Computed values

Crystal & Space group & Case & Method & Remark & Result \\
\hline
TiRu2Si & Fm-3m & (110) surface, 18.9 Å film & DFT-PBEsol & - & work function Φ 4.44 eV \\
ZnLa$_{2}$Ca & Immm & neutral calcium on the lanthanum site, pure-element reservoirs, 36-atom supercell & DFT (r2SCAN) & - & defect formation energy 0.31 eV \\
(100)-oriented SnNbHf surface & I4/mmm & 4.0 Å thick film & DFT (r2SCAN) & - & mean nearest-neighbor separation 2.830 Å; film thickness measured between the outermost atomic centers 2.864 Å; shortest interatomic distance d$_{min}$ 2.716 Å \\
WNb$_{2}$Se$_{2}$Te$_{4}$ & P3m1 & neutral tungsten on the tellurium site (site 3 of 4), 36-atom simulation cell & TM & - & average DOS within approximately ±0.4 eV of the Fermi level 0.496 states/eV per atom \\
palladium(II) oxychloride & I4$_{1}$/amd & - & LAK & doubtful: it includes the strain energy of another functional's geometry & ΔH$_{f}$ -0.79 eV/atom \\
Ca$_{4}$H$_{6}$BrCl & C2/m & - & RPA@r²SCAN & - & ΔH$_{f}$ -1.12 eV/atom \\
(110)-oriented Al$_{3}$Nb$_{2}$ surface & C2/m & 9.7 Å thick film & DFT (r2SCAN) & - & average DOS within approximately ±0.2 eV of the Fermi level 0.543 states/eV per atom \\
Cu$_{4}$Ni$_{5}$ & I4/mmm & - & DFT (r2SCAN) & doubtful: it includes the strain energy of another functional's geometry & ΔH$_{f}$ 0.06 eV/atom \\
(11$\bar{2}$0)-oriented Cu$_{2}$NaKTe$_{2}$ surface & P$\bar{3}$m1 & 4.4 Å thick film & DFT-PBEsol & - & ionization potential (IP) 4.15 eV \\
(100)-oriented CuRhMg$_{4}$ surface & I422 & 6.3 Å thick film & DFT (r2SCAN) & - & surface energy per unit area 1.35 J/m^2 \\
GaSc$_{3}$O & P6$_{3}$/mmc & indium substituting for gallium, 1 out of 6 & hybrid DFT (HSE06) & - & ΔE$_{sub}$ 0.19 eV \\
SrPdF6 & R-3m & - & r²SCAN+rVV10 & - & ΔH$_{f}$ -2.62 eV/atom \\
Nb6VPt & I4/mmm & (100) surface, 6.8 Å film & DFT (r2SCAN) & - & work function Φ 4.44 eV \\
AuKBr$_{6}$ & P$\bar{1}$ & neutral bromine vacancy (3-fold site), 32-atom simulation cell & mBEEF & - & theoretical largest E$_{g}$ near the Fermi energy 0.888 eV; theoretical energy of the lowest unoccupied state relative to the highest occupied state 0.888 eV \\
TaTi$_{5}$C$_{5}$ & P$\bar{1}$ & neutral carbon vacancy (site 2 of 3), 33-atom simulation cell & r²SCAN+rVV10+SOC & doubtful: the average over energy may be far from the value at the Fermi level itself, and can even change the other way & average DOS within approximately ±0.4 eV of the Fermi level 0.389 states/eV per atom \\
Al$_{2}$GaInO$_{6}$ & R$\bar{3}$ & tin substituting for indium, 1 out of 4 & hybrid DFT (HSE06) & - & theoretical largest E$_{g}$ near the Fermi energy 4.305 eV; theoretical energy of the lowest unoccupied state relative to the highest occupied state 0.000 eV \\
nickel aluminate & I4$_{1}$/amd & zirconium substituting for nickel, 1 out of 4 & DFT-PBEsol & - & cell length a 5.816 Å; c-axis length 8.029 Å; mean dopant–neighbour distance over the 4 closest atoms 1.969 Å; volume change per atom 3.391 % \\
V$_{2}$WNbS$_{8}$ & P3m1 & neutral oxygen interstitial, pure-element reservoirs, 36-atom supercell & HSE06+D3(BJ) & doubtful: it includes the strain energy of another functional's geometry & defect formation energy -0.10 eV \\
(010)-oriented In$_{2}$Ba$_{3}$As$_{4}$ surface & C2/m & 8.8 Å thick film & hybrid DFT (HSE06) & - & ionization potential (IP) 4.07 eV \\
Mo$_{3}$TaS$_{7}$Se & P3m1 & neutral selenium on the sulfur site (site 3 of 7), pure-element reservoirs, 48-atom supercell & optB88-vdW & doubtful: it includes the strain energy of another functional's geometry & defect formation energy 0.80 eV \\
AgMo$_{7}$ & C2/m & lithium substituting for silver, 1 out of 4 & PET-MAD-S 1.6 (machine-learned potential) & - & ΔE$_{sub}$ -0.96 eV \\
ilmenite zinc metastannate & - & beryllium substituting for tin, 1 out of 8 & MS0 & - & total magnetic moment per cell 2 μ_B; maximum local spin moment 0.335 μ_B \\
(110)-oriented Al$_{3}$Ni$_{3}$Co surface & Imm2 & 10.5 Å thick film & DFT-PBEsol & - & average DOS within approximately ±0.2 eV of the Fermi level 0.860 states/eV per atom; near-E$_{F}$ spin polarization -41.08 %; maximum local spin moment 1.136 μ_B \\
AlMo$_{2}$Ti$_{3}$ & P4/mmm & neutral aluminum on the molybdenum site, pure-element reservoirs, 24-atom supercell & PET-MAD-S 1.6 (machine-learned potential) & - & defect formation energy -1.14 eV \\
Mo$_{2}$Nb$_{2}$TaSi$_{10}$ & Fmmm & - & DFT-PBEsol & - & θ$_{D}$ from the mean sound velocity 664.6 K \\
In$_{3}$PtSc$_{4}$ & P4/mmm & neutral scandium vacancy (12-fold site), pure-element reservoirs, 32-atom supercell & hybrid DFT (HSE06) & doubtful: it includes the strain energy of another functional's geometry & defect formation energy 1.30 eV \\
KNaPH & P3m1 & (11-20) surface, 9.9 Å film & HISS & - & ionization potential (IP) 3.50 eV \\
Ga$_{2}$Au$_{2}$MgSr & P$\bar{3}$m1 & - & DFT-PBEsol & - & mean atomic volume 21.0 Å^3/atom \\
Zn$_{4}$Mg$_{6}$Ba & P$\bar{6}$m2 & tin substituting for zinc (8-fold site), 1 out of 12 & DFT (r2SCAN) & - & average DOS within approximately ±0.4 eV of the Fermi level 0.357 states/eV per atom \\
galena (PbS) & Fm-3m & Ru substituting for Pb, 1 in 16 & sX-LDA & - & theoretical energy of the lowest unoccupied state relative to the highest occupied state 0.275 eV \\
(110)-oriented MoTa$_{2}$ surface & I4/mmm & 9.1 Å thick film & DFT (r2SCAN) & - & average DOS within approximately ±0.2 eV of the Fermi level 0.785 states/eV per atom \\
Pt$_{3}$Ti$_{5}$ & Cmmm & palladium substituting for platinum (next to 4 Pt and 8 Ti), 1 out of 12 & mBEEF & doubtful: it includes the strain energy of another functional's geometry & ΔE$_{sub}$ 0.84 eV \\